Computed values

the Pt/Pd/Ir(111) surface was studied in our DFT code (PBE), where its d-band center equals -2.36 eV, its min. ΔE_ex with the 2nd layer equals 0.02 eV, its OH scaling-relation residual equals 0.28 eV and its overpotential for ORR equals 0.556 V. Within RPBE, Rh3Ru on Ru/Pt(111) with an applied strain of +0.5% is found to have a d-band center of -1.83 eV, a min. ΔE_ex with the 2nd layer of 0.36 eV and an OH scaling-relation residual of -0.17 eV. Within our DFT code (PBE), the Ru(0001)-supported Pt3Ag overlayer (strain +2%) is found to have a d-band center of -2.52 eV, a min. ΔE_ex with the 2nd layer of 1.17 eV, an OH scaling-relation residual of 0.02 eV and an overpotential for ORR of 0.794 V. Au3Pd on Pd(111) at 100 °C was studied in VASP (RPBE), where its d-band center equals -2.94 eV, its min. ΔE_ex with the 2nd layer equals 0.22 eV, its ν(C–O) of atop CO equals 2071 cm^-1 and its adsorbate desorption temperature equals 280 K. Ir(111) at −0.3% strain, 180 °C was studied in VASP (RPBE), where its d-band center equals -2.14 eV, its min. ΔE_ex with the 2nd layer equals 0.00 eV, its adsorption energy of CO equals -1.64 eV, its atop M–CO stretch frequency equals 521 cm^-1 and its ν(C–O) of atop CO equals 2060 cm^-1. Within our DFT code (PBE), Pd/Pt(111), 150 °C is found to have a d-band center of -1.88 eV, a min. ΔE_ex with the 2nd layer of -0.05 eV, an atop M–CO stretch frequency of 464 cm^-1 and a ν(C–O) of atop CO of 2059 cm^-1. Pd3Cu on Rh/Ir(111) with an applied strain of +2% was studied in VASP (RPBE), where its d-band center equals -1.78 eV. Ni3Ag on Rh(111) at 0 °C was studied in our DFT code (PBE), where its d-band center equals -1.27 eV, its min. ΔE_ex with the 2nd layer equals 0.09 eV, its adsorption energy of CO equals -1.97 eV and its ν(C–O) of atop CO equals 2016 cm^-1. Within VASP (RPBE), the bimetallic Rh-on-Pd(111) system at an imposed strain ε = −1% is found to have a d-band center of -1.44 eV, a min. ΔE_ex with the 2nd layer of -0.39 eV, an overpotential for ORR of 1.40 V, a hydrogen evolution reaction (HER) overpotential of 0.36 V and a dissolution potential of 0.597 V. Pd/Co/Ru(0001) at −0.2% strain, 190 °C was studied in our DFT code (PBE), where its d-band center equals -2.35 eV, its min. ΔE_ex with the 2nd layer equals 0.57 eV, its atop M–CO stretch frequency equals 403 cm^-1 and its degree of surface coverage by CO equals 0.32 ML. Within our DFT code (PBE), Rh3In/Rh(111) (ε = −2%, T = 220 °C) is found to have a d-band center of -1.93 eV, a min. ΔE_ex with the 2nd layer of 1.04 eV, an adsorption energy of CO of -1.64 eV, a ν(C–O) of atop CO of 2014 cm^-1 and a degree of surface coverage by CO of 0.50 ML. Pt/Rh(111) at 150 °C with an interlayer of Os and −1% strain on the slab was studied in our DFT code (PBE), where its d-band center equals -2.99 eV, its min. ΔE_ex with the 2nd layer equals 0.16 eV, its adsorption energy of CO equals -1.40 eV, its atop M–CO stretch frequency equals 507 cm^-1 and its ν(C–O) of atop CO equals 2079 cm^-1. Within our DFT code (PBE), Cu-covered Rh(111) is found to have a d-band center of -2.14 eV, a min. ΔE_ex with the 2nd layer of 0.37 eV, an overpotential for ORR of 1.69 V and a hydrogen evolution reaction (HER) overpotential of 0.13 V. Within RPBE, Ag3Pd/Ag(111) (ε = −1%, T = 200 °C) is found to have a d-band center of -3.77 eV and a min. ΔE_ex with the 2nd layer of -0.22 eV. Within our DFT code (PBE), a stack of Pt3Sn on ruthenium on platinum (111) at 100 °C under a strain of −1.2% is found to have a d-band center of -2.85 eV, a min. ΔE_ex with the 2nd layer of 0.55 eV, an adsorption energy of CO of -1.10 eV, a ν(C–O) of atop CO of 2057 cm^-1 and a degree of surface coverage by CO of 0.25 ML. Pt3Sn/Ir(111) (ε = +1.2%, T = 150 °C) was studied in VASP (RPBE), where its d-band center equals -2.45 eV, its min. ΔE_ex with the 2nd layer equals 0.71 eV, its adsorption energy of CO equals -0.867 eV and its atop M–CO stretch frequency equals 473 cm^-1. Within RPBE, Rh/Ru(0001) at 190 °C with an interlayer of Ni and −2% strain on the slab is found to have a d-band center of -1.78 eV, a min. ΔE_ex with the 2nd layer of -0.10 eV and an adsorption energy of CO of -1.54 eV. Within VASP (RPBE), Pt/Pd(111) with an interlayer of Cu and −2% strain on the slab is found to have a d-band center of -2.00 eV, a min. ΔE_ex with the 2nd layer of 0.48 eV, an OH scaling-relation residual of 0.56 eV, an overpotential for ORR of 0.578 V and a hydrogen evolution reaction (HER) overpotential of 0.02 V. Within VASP (RPBE), Pd3Cu/Ir(111) (ε = −0.3%, T = 180 °C) is found to have a d-band center of -1.98 eV, a min. ΔE_ex with the 2nd layer of 0.54 eV, a ν(C–O) of atop CO of 2062 cm^-1 and a degree of surface coverage by CO of 0.41 ML. Within VASP (RPBE), Cu-covered Ir(111) is found to have a d-band center of -2.10 eV, a min. ΔE_ex with the 2nd layer of 0.69 eV, an OH scaling-relation residual of -0.41 eV and an overpotential for ORR of 1.63 V. Within our DFT code (PBE), Pd3Rh/Ir(111) at +1.4% strain, 50 °C is found to have a d-band center of -2.28 eV, a min. ΔE_ex with the 2nd layer of 0.10 eV, an adsorption energy of CO of -1.94 eV, an atop M–CO stretch frequency of 489 cm^-1 and a ν(C–O) of atop CO of 2019 cm^-1. the bimetallic Pd-on-Ir(111) system at an imposed strain ε = −1% was studied in our DFT code (PBE), where its d-band center equals -2.33 eV, its min. ΔE_ex with the 2nd layer equals 0.57 eV, its OH scaling-relation residual equals 0.04 eV and its overpotential for ORR equals 0.814 V. Within our DFT code (PBE), a stack of Pt3Sn on rhenium on platinum (111) at 50 °C under a strain of +2% is found to have a d-band center of -2.89 eV, a min. ΔE_ex with the 2nd layer of 0.49 eV, an adsorption energy of CO of -1.19 eV, an atop M–CO stretch frequency of 437 cm^-1 and a ν(C–O) of atop CO of 2047 cm^-1. Within our DFT code (PBE), Ir3Au/Ir(111) (ε = +2%, T = 250 °C) is found to have a d-band center of -2.11 eV, a min. ΔE_ex with the 2nd layer of 1.03 eV, an adsorption energy of CO of -1.98 eV, an atop M–CO stretch frequency of 510 cm^-1 and a ν(C–O) of atop CO of 2038 cm^-1.